DFT results

[r²SCAN+rVV10] NpMgBr₆ (C2/m): magnetic moment = 0.00 μB per atom
[r²SCAN] Ir2AuSn4 (R-3m): colour CIELAB (L*) = 77, colour CIELAB (a*) = -1, colour CIELAB (b*) = 0.00, colour CIELAB (C*) = 1
[r²SCAN] La₄Si₂O₇S₃ (I4₁/amd): electron density of states mass = 6.3 m_e, effective density of conduction states at 300 K = 4e+20 per cm³, distance to the next conduction band = 0.00 eV, hole mass = 26 m_e, hole density of states mass = 12 m_e, effective density of valence states at 300 K = 1.1e+21 per cm³
[r²SCAN] Zn₃CoZr₄ (P4/mmm): formation energy = -0.31 eV per atom
[r²SCAN] IrMg₂Ca₈ (C2/m): states at the Fermi level = 0.89 per eV per atom
[r²SCAN+rVV10] Sc₇NiBr₁₂ (R-3): electron effective mass = 1.90 electron masses
[r²SCAN] ordered CaIn₀.₅Ga₀.₅ (Fm-3m): electrons per atom (filled shells, In 5s) = 1.6, band centre from the Fermi level (filled shells, In 5s) = -5.34 eV, electrons per atom (filled shells, In 5p) = 2.7, band centre from the Fermi level (filled shells, In 5p) = -1.50 eV, electrons per atom (filled shells, Ga 4s) = 1.6, band centre from the Fermi level (filled shells, Ga 4s) = -5.78 eV
[r²SCAN] InNbCo₂ (Fm-3m): unscreened plasma energy of free electrons = 2.98 eV, lowest plasmon = 14.67 eV, sunlight absorbed by an opaque piece = 46 %, daylight through a 10 nm film = 10 %, mean interband ε2 from 800 to 2500 nm = 12